DFT results

Calculations on an H atom (neighbours Ga at 1.53 Å (which has 3 O); nearest O at 2.24 and 2.69 Å) at an O vacancy holding one H (charge -1; as H on metal; the missing O was bonded to 3 Ga; nearest metals Ga at 1.6 Å, In at 2.2 Å, Ga at 2.3 Å, Ga at 2.9 Å and Ga at 3.4 Å) in amorphous In-Ga mixed oxide with a molar In-to-Ga ratio of 1:2 with HSE06 on r2SCAN geometries (remark: such values missed their lab check, which had only other elements; a learned potential made the glass; metals trap two of the electrons, and in HSE06 such forms are almost never as stable as charge +1) yield a ²H quadrupolar coupling constant (C_Q) of 0.083 MHz and an electric field gradient asymmetry parameter of 0.06.

Calculations on the reaction O-H* + O-AlCl2* → (O)2AlCl* + HCl (later ligand exchange; following O-H* + AlCl3 → O-AlCl2* + HCl; the grafted Al is bonded to one O and two OH of the surface) on amorphous Ta2O5 with a surface OH concentration of 4.7 per nm² (A = 1.27 nm² per surface cell) with rev-vdW-DF2//r2SCAN+rVV10 (remark: r2SCAN+rVV10 missed its lab check on barriers; one patch of a glass that a learned potential made) yield an Ea of 1.00 eV, a ΔE‡_rev (adsorbed products) of 0.01 eV and an overall kinetic barrier for reaction and desorption (largest cumulative climb between any state and a later one) of 1.27 eV.